DFT results

With DFT (PBEsol), we obtain for WRu2Cu in Pmmm, no. 47 a formation enthalpy of 0.10 eV/atom.
With MACE-MPA-0 (machine-learned potential), we obtain for LiScCuAl in F-43m, no. 216 a formation enthalpy of -0.34 eV/atom.
Calculations on MgGeP2 in I-42d with HSE06 hybrid DFT yield a formation enthalpy of -0.38 eV/atom.
Calculations on Hf2TiC3 in I4/mmm, no. 139 with r2SCAN meta-GGA yield a formation enthalpy of -1.06 eV/atom.
Calculations on ordered GaP0.4Sb0.6 in R3m, no. 160 with HSE06 hybrid DFT yield a formation enthalpy of -0.27 eV/atom.
With r2SCAN meta-GGA, we obtain for Sr2HgGe in Fm-3m a formation enthalpy of -0.65 eV/atom.
With DFT (PBEsol), we obtain for In3GaAsSb3 in R3m, no. 160 a formation enthalpy of -0.09 eV/atom.
Calculations on AlGaTe3 in Cmc21 with BEEF-vdW yield a formation enthalpy of -0.34 eV/atom.